IrNbPtRh (Pmmm) by GGA-PBEsol -> formation energy -0.61 eV/atom
BGa4NP4 (Cm) by r2SCAN+SOC (remark: doubtful: it includes the strain energy of another functional's geometry) -> formation energy -0.35 eV/atom
Al3Co2Ta (Cmmm) by GGA-PBEsol -> formation energy -0.27 eV/atom
MgSc2Zr (Pmmm) by GGA-PBEsol -> formation energy 0.03 eV/atom